DFT results

hexagonal In2SbBr (P-6m2) by rev-vdW-DF2 -> volume 34.0 Å³/atom